* Ti5MoAu2 in P-4m2, no. 115: DFT (PBEsol) (remark: without LO-TO splitting) highest phonon wavenumber at q = 0 (without LO–TO splitting) 332 cm-1
* ZnAlPSe in R3m, no. 160: DFT (r2SCAN) (remark: without LO-TO splitting) highest phonon wavenumber at q = 0 (without LO–TO splitting) 437 cm-1
* Ac2SeSBr2 in P-4m2, no. 115, biaxially strained by +1.5% in the (001) plane, cell otherwise fixed: DFT (PBEsol) (remark: without LO-TO splitting) highest phonon wavenumber at q = 0 (without LO–TO splitting) 204 cm-1
* MgAgAl4 in C2/m, no. 12, biaxially strained by +1.6% in the (001) plane: DFT (PBEsol) (remark: without LO-TO splitting) highest phonon wavenumber at q = 0 (without LO–TO splitting) 312 cm-1
* ZrNi5 in Cmmm, no. 65: hybrid DFT (HSE06) (remark: without LO-TO splitting) highest phonon wavenumber at q = 0 (without LO–TO splitting) 255 cm-1
* CoGaGe in F-43m, no. 216: DFT (LDA) (remark: without LO-TO splitting) highest phonon wavenumber at q = 0 (without LO–TO splitting) 236 cm-1
* InGa2P2Sb in Imm2, -2.25% uniaxial strain along [010], other dimensions held: DFT (PBEsol) (remark: without LO-TO splitting) highest phonon wavenumber at q = 0 (without LO–TO splitting) 338 cm-1
* zincblende cadmium selenide, biaxially strained by -2% in the (110) plane: DFT (LDA) (remark: without LO-TO splitting) highest phonon wavenumber at q = 0 (without LO–TO splitting) 183 cm-1; vs experiment: unstrained CdSe (zincblende, F-43m): zone-centre TO phonon = 169 cm⁻¹ (300 K)